First-principles data

[transition-state theory on r2SCAN+rVV10] amorphous SiO2 with 4.1×10¹⁴ OH/cm², reaction O-H* + Hf(NEtMe)4 → O-Hf(NEtMe)3* + HNEtMe (Hf(NEtMe)4 = tetrakis(ethylmethylamido)hafnium) at a full inhibitor layer of acetic acid (bound by AcOH + OH* → C2H3O2* + H2O; 3.4 per nm²), less one molecule per cell,, A = 1.45 nm², P = 10 Pa (remark: not checked against measurements; from a constrained structure, not a true saddle; one patch of a glass that a learned potential made; the separated products may be too high; the slab has a lower form; with estimated vibrations): log10 of net reaction events per site per second at 150 °C, disregarding competing reactions = 1.3, log10 of net reaction events per site per second at 250 °C, disregarding competing reactions = -0.5, log10 of net reaction events per site per second at 350 °C, disregarding competing reactions = -1.7